First-principles data

| compound | space group | system | theory | remark | surface energy [J/m2] |
|---|---|---|---|---|---|
| FePd2Cu | I4/mmm | (100)-oriented surface, 7.8 Å thick film | DFT-HSE06 | doubtful: it includes the strain energy of another functional's geometry | 1.52 |
| Hf2Mo3Ge4 | P21/c | (010)-oriented surface, 10.2 Å thick film | DFT-r2SCAN | - | 1.84 |
| ScHfN | P3m1 | (11-20)-oriented surface, 4.8 Å thick film | DFT-HSE06 | doubtful: it includes the strain energy of another functional's geometry | 2.02 |
| MgGaAs | C2 | (001)-oriented surface, 15.0 Å thick film | DFT-PBEsol | - | 0.37 |
| La8CuSn2 | P-1 | (010)-oriented surface, 19.3 Å thick film | HSE03 | doubtful: it includes the strain energy of another functional's geometry | 0.88 |
| HfNbCSn | P-3m1 | (11-20)-oriented surface, 6.5 Å thick film | DFT-r2SCAN | - | 2.13 |
| MgPd6Zn5 | Cmmm | (010) surface, 6.1 Å film | PET-OMAD-S (machine-learned potential) | - | 1.45 |
| AgMnO4 (silver permanganate) | P21/c | (010)-oriented surface, 12.5 Å thick film | PBEsol+U | doubtful: it includes the strain energy of another functional's geometry | 0.31 |
| Mg2PdAl | P63/mmc | (0001)-oriented surface, 4.3 Å thick film | r2SCAN+SOC | doubtful: it includes the strain energy of another functional's geometry | 0.87 |
| Zr3Co2Ga4 | C2/m | (010)-oriented surface, 8.1 Å thick film | BEEF-vdW | doubtful: it includes the strain energy of another functional's geometry | 1.82 |
| ZrPdIn2 | P4/mmm | (110)-oriented surface, 4.5 Å thick film | DFT-r2SCAN | - | 1.19 |
| Ag2PdSnF8 | P-1 | (110) surface, 7.5 Å film | vdW-DF2 | doubtful: it includes the strain energy of another functional's geometry | 0.15 |
| RhPtGe | F-43m | (110)-oriented surface, 8.1 Å thick film | r2SCAN+SOC | - | 1.69 |
| ordered Cd0.25Zn0.75S | R3m | (11-20)-oriented surface, 5.8 Å thick film | HISS | doubtful: it includes the strain energy of another functional's geometry | 0.48 |
| BaAl2Sn2 | P4/nmm | (100)-oriented surface, 5.1 Å thick film | PET-OMAD-S (machine-learned potential) | - | 0.53 |
| AuAg4 | I4/mmm | (001)-oriented surface, 10.3 Å thick film | EAM (force field) | - | 0.96 |